Calculated properties

B3LYP-D4/C-PCM with no outer waters run on [Ge(C6H5O3)(OH)3(H2O)] dissolved in water, distorted octahedral, singlet, ligand bound by 1 carbonyl O and 1 phenolic O; ligand, in any protonation state: maltolate finished: highest harmonic vibrational frequency = 3832 cm^-1
DD-PBE0 on HSE06 geometries run on 4H-SiC, C_Si–Mg_Si center, 4H polytype, charge +1, spin 3/2, on the hexagonal site of Si and the quasi-cubic site of Si, about Cs symmetry, nucleus: Mg with 4 C at 2.13 to 2.24 Å, part of the defect, 3.02 Å from the atom with the most spin finished: atomic spin population (Voronoi partitioning) = 0.094 electrons
rev-vdW-DF2//r2SCAN+rVV10 run on LiF(100), ligand transfer F* + HBr → Br* + HF, which hands Br to a top Li atom (originally bonded to 5 F), 1.18 nm² cell (remark: r2SCAN+rVV10 missed its lab check on barriers; a lower path may exist; the saddle may be that of another motion) finished: activation energy from the adsorbed state = 0.76 eV, transition-state energy relative to the separated reactants = 0.50 eV, reverse barrier from the adsorbed products = 0.44 eV
PBEsol on HSE06 geometries run on cubic C (Fd-3m, No. 227), Au_C, charge -2, spin 1/2, about Cs symmetry, nucleus: Au with 7 C at 1.91 to 2.53 Å, part of the defect, 1.92 Å from the atom with the most spin finished: atomic spin population (Voronoi partitioning) = 0.236 electrons